DFT results

4H-SiC [P63mc], F on C's site, 4H polytype, hexagonal (h) C site, charge -1, F relaxed off the site, no free-carrier scattering, 1e20 defects/cm³ by PBEsol (partly with r²SCAN force constants) + T-matrix and Boltzmann transport (remark: the same calculation in r2SCAN missed its lab check on dopants that give free carriers; from a small supercell, whose images affect the defect strongly) → mean phonon-defect scattering rate at 2 THz (mass perturbation only) 0.0051 ns⁻¹, mean phonon-defect scattering rate at 3 THz (mass perturbation only) 0.026 ns⁻¹, mean phonon-defect scattering rate at 4 THz (mass perturbation only) 0.088 ns⁻¹, mean phonon-defect scattering rate at 6 THz (mass perturbation only) 0.55 ns⁻¹, mean phonon-defect scattering rate at 8 THz (mass perturbation only) 3.2 ns⁻¹, mean phonon-defect scattering rate at 12 THz (mass perturbation only) 2.3 ns⁻¹